Computed values

a free-standing (001) film of 6 cation layers cut from brookite (Pbca) TiO2, indexed on a 9.2 × 5.4 × 5.1 Å cell, with 3 H2O taken up on each face per 50 Å² cell | one-shot HSE06 on r2SCAN+rVV10 orbitals and geometries (remark: not checked against measurements; these methods wrongly put other TiO2 phases below rutile) | formation energy from bulk rutile (P42/mnm) and free H2O molecules at 0 K -20.3 meV per cation | energy of the parent bulk crystal relative to bulk rutile (P42/mnm) -42.7 meV per cation